Computed values

- monoclinic HfO2, molybdenum interstitial defect (Mo_i): r²SCAN (remark: the spin is unsure; a lower state may be missing) unpaired electrons (charge -1) 1, unpaired electrons (charge -2) 0.0